DFT-r2SCAN run on ruthenium monosilicide (RuSi) (Pm-3m), self-supporting film (orientation (110), thickness 0.62 nm), 3-atomic-layer-thick film (remark: not checked against measurements) finished: formation energy per atom relative to the parent bulk crystal at 0 K = 0.446 eV per atom, excess energy normalized by the nominal surface area at 0 K = 1.78 J/m2